Computed values

| formula | space group | case | functional | result |
|---|---|---|---|---|
| aluminium nitride | P6₃mc, no. 186 | ordered substitutional alloy with Be occupying 1/8 of the Al sites, B4 parent lattice, cell formula Al₇BeN₈, cell symmetry P3m1, total charge 0 | DFT (r2SCAN) | mean lattice constant a (of the host's cell) 3.089 Å; mean lattice constant c (of the host's cell) 4.970 Å; magnetic moment of Be 0.01 μB |
| copper | Fm-3m, no. 225 | ordered substitutional alloy with Cd occupying 1/16 of the Cu sites, charge-neutral Cu₁₅Cd supercell (Im-3m) | RPBE | mean lattice constant a (of the host's cell) 3.729 Å |
| titanium(III) nitride | Fm-3m, no. 225 | ordered substitutional alloy with P occupying 1/8 of the N sites, neutral Ti8N7P cell of symmetry Fm-3m | RPBE | mean lattice constant a (of the host's cell) 4.383 Å |
| elemental ruthenium | P6₃/mmc, no. 194 | ordered substitutional alloy with Sn occupying 1/16 of the Ru sites, neutral Ru₁₅Sn supercell, space group P-6m2 | RPBE | mean lattice constant a (of the host's cell) 2.758 Å; mean lattice constant c (of the host's cell) 4.366 Å |
| molybdenum | Im-3m, no. 229 | ordered substitutional alloy with P occupying 1/16 of the Mo sites, Mo₁₅P cell in Pm-3m, no net charge | RPBE | mean lattice constant a (of the host's cell) 3.158 Å |